| Compound | Space group | System | Method | Antimony heat of solution [eV] | Enthalpy of solution of Sb at saturation [eV] | V(cell with one Sb solute) − V(pristine cell) [Å3] |
|---|---|---|---|---|---|---|
| cobalt aluminum silicide (Co6AlSi) | P4/mmm, tetragonal | dilute Sb dopant | r2SCAN | 0.76 | 0.95 | 6.9 |
| intermetallic MnCo8 | I4/mmm, tetragonal | dilute Sb dopant | r2SCAN | 0.64 | 0.85 | 5.7 |
| iron germanide (FeGe) | C2/m, monoclinic | dilute Sb dopant | r2SCAN | 0.61 | 0.61 | 8.4 |
| TiIrSi | Pnma | dilute Sb solute | r2SCAN | 0.78 | 1.67 | 10.0 |